* gaseous ZnHEt, name: ethylhydridozinc: ωB97M-V without VV10//ωB97X-D3(BJ) molecular dipole moment 0.56 D
* single gas-phase pair of neutral Na and P atoms, lowest electronic state found, positive if the P end is positive: scalar-relativistic r²SCAN electric dipole moment μ(r = 1.4 Å) -5.31 D, electric dipole moment μ(r = 1.5 Å) -5.33 D, electric dipole moment μ(r = 1.6 Å) -5.04 D, electric dipole moment μ(r = 1.8 Å) -5.88 D, electric dipole moment μ(r = 2 Å) -6.49 D, electric dipole moment μ(r = 2.2 Å) -6.34 D
* gaseous IrF6, from the crystal with space group Pnma, 4 formula units per primitive cell: rev-vdW-DF2 molecular dipole moment 0.00 D, harmonic frequency of the softest vibrational mode 197 cm^-1, mean bond length ⟨d(Ir–F)⟩ 1.874 Å
* gaseous [Sn(OMe)4]2: PBE0-D3(BJ) μ 0.02 D, E_HOMO -7.64 eV, calculated HOMO-LUMO separation 6.15 eV, vibrational zero-point energy 882.5 kJ/mol, standard molar entropy at 298 K 817 J/(mol K), harmonic ν̃ of the most intense IR band 1105 cm^-1
* gaseous Ni(EtCp)F, name: (ethylcyclopentadienyl)fluoronickel: ωB97M-V without VV10//ωB97X-D3(BJ) molecular dipole moment 3.61 D
* gaseous CH2CHCHCCH2: PBE0-D3(BJ) permanent dipole moment 0.25 D, E_HOMO -6.70 eV, calculated HOMO/LUMO gap, ΔE(H-L) 5.96 eV, E_ZPE 234.8 kJ/mol, standard molar entropy at 298 K 307 J/(mol K)
* single gas-phase pair of neutral Fe and Rh atoms, lowest electronic state found, positive if the Rh end is positive: scalar-relativistic r²SCAN electric dipole moment μ(r = 0.25 Å) -2.12 D, electric dipole moment μ(r = 0.3 Å) 0.02 D, electric dipole moment μ(r = 0.35 Å) 1.54 D, electric dipole moment μ(r = 0.4 Å) 1.43 D, electric dipole moment μ(r = 0.45 Å) 1.59 D, electric dipole moment μ(r = 0.5 Å) 2.46 D
* single gas-phase pair of neutral Ni and Hg atoms, lowest electronic state found, positive if the Hg end is positive: scalar-relativistic r²SCAN electric dipole moment μ(r = 1.4 Å) 0.09 D, electric dipole moment μ(r = 1.5 Å) -0.20 D, electric dipole moment μ(r = 1.6 Å) -0.13 D, electric dipole moment μ(r = 1.8 Å) 0.44 D, electric dipole moment μ(r = 2 Å) 0.53 D, electric dipole moment μ(r = 2.2 Å) 0.59 D